Calculated properties

[TASK] O vacancy near the amorphous HfO2/amorphous In2O3 interface, 3.7 Å into the amorphous In2O3 from interface 1, at a site bonded to 3 In (remark: one site in one model; a metastable level in HSE06; the glass itself may hold the carrier; a lower structure may be missing; the same calculation in HSE06 missed its lab check): defect level (+2/+1) above E_V of a-In2O3 = 1.86 eV